Computed values

r2SCAN with HSE06 band edges run on Hf2N2S (space group Immm), Hf-site Mn, defect formation energy minimized over growth conditions (remark: further charges may be stable) finished: formation energy (charge 0, Fermi level at VBM) = 2.47 eV, formation energy (charge -1, Fermi level at VBM) = 3.08 eV, formation energy (charge -2, Fermi level at VBM) = 5.06 eV, formation energy (charge -3, Fermi level at VBM) = 9.09 eV
r2SCAN with HSE06 band edges run on CuCaAs (space group P63/mmc), As-site C, defect formation energy minimized over growth conditions finished: formation energy (charge 0, Fermi level at VBM) = 2.29 eV, formation energy (charge -1, Fermi level at VBM) = 2.29 eV